the gas-phase ion-pair formation e⁻ + AlCl2(OtBu) → AlCl2⁻ + OtBu⁺ (rearranged) + e⁻ was studied in r²SCAN-D4//ωB97X-D3(BJ) (remark: not checked against measurements), where its thermochemical onset at 0 K equals 8.51 eV. the electron-attachment-induced fragmentation of vapor-phase CF₃Br into CF₃⁻ and neutral Br was studied in B2GP-PLYP-D3(BJ)//ωB97X-D3(BJ) (remark: not checked against measurements), where its thermochemical onset at 0 K equals 1.19 eV. the gas-phase dissociative ionization e⁻ + InMe2(PH3) → InMe(PH3)⁺ + CH3 + 2 e⁻ was studied in ωB97M-V//ωB97X-D3(BJ) (remark: not checked against measurements), where its thermochemical onset at 0 K equals 8.05 eV. Within PBE0-D3(BJ)//ωB97X-D3(BJ), the gas-phase dissociative electron attachment e⁻ + SiCl3(dmp) → SiCl2(dmp)⁻ (as loosely held pieces) + Cl (dmp: 3-dimethylaminopropyl) (remark: not checked against measurements) is found to have a thermochemical onset at 0 K of 2.64 eV.